Simulation summary

compound	symmetry	system	method	remark	result
MgPt4Ni3Pd	Fmm2	-	hybrid DFT (HSE06)	doubtful	energy of mixing from MgPt4Pd4 and MgPt4Ni4 in the I4/mmm structure -38.92 meV/atom
YLuTa2O8	C2	neutral H interstitial, 24-atom cell	DFT (PBEsol)	-	net spin moment of the cell 1 μB; largest spin moment on one atom 0.370 μB
LaPdGa	#187	neutral Pd_i defect, 36-atom cell	hybrid DFT (HSE06)	-	density of states within about 0.4 eV of the Fermi level 0.603 states/eV per atom
ordered Ta0.25Nb0.75Ru	#139	-	optPBE-vdW	-	density of states within about 0.4 eV of the Fermi level 1.132 states/eV per atom
TaMoS2Se2	-	freestanding sheet	TASK	-	density of states within about 0.4 eV of the Fermi level 0.418 states/eV per atom
SrAuP (100) surface	#119	8.6 Å film	r²SCAN+SOC	-	density of states within about 0.2 eV of the Fermi level 0.372 states/eV per atom
Hf3Zr2C2N3	#107	-	DFT (r2SCAN)	-	energy of formation -1.6 eV per atom
SiSSe	#14	freestanding sheet, 2 layers	rVV10	-	cleavage energy 0.3 J/m²
BaCdS2	Pnma	(001) surface, 13.8 Å film	DFT (r2SCAN)	-	ionization potential 6.1 eV
InN	F-43m	Br substituting for N, 1 in 16	r²SCAN+D3(BJ)-ATM	doubtful	substitution energy 1.3 eV
ZnGa2S2Se2	P1	-	DFT (PBEsol)	-	volume 22 Å³ per atom
MgCdSSe	P4/mmm	Au substituting for Mg, 1 in 8	DFT (r2SCAN)	-	density of states within about 0.4 eV of the Fermi level 0.100 states/eV per atom
Ti2In	I4/mmm	V substituting for Ti, 1 in 18	hybrid DFT (HSE06)	doubtful: the cells may be in different spin or electronic states, so their differences needn't come from the stated change	substitution energy -0.9 eV
Ni7As2Te (100) surface	#139	7.6 Å film	DFT (r2SCAN)	-	mean distance to the nearest neighbour 2.339 Å; distance between the film's outermost nuclei 8.188 Å; shortest distance between two atoms 2.263 Å
MgZn6Ga2	#71	neutral Ga_i defect, 27-atom cell	BEEF-vdW	-	density of states within about 0.4 eV of the Fermi level 0.297 states/eV per atom
Sc4GeN3	#194	-	DFT (PBEsol)	-	bulk modulus 160 GPa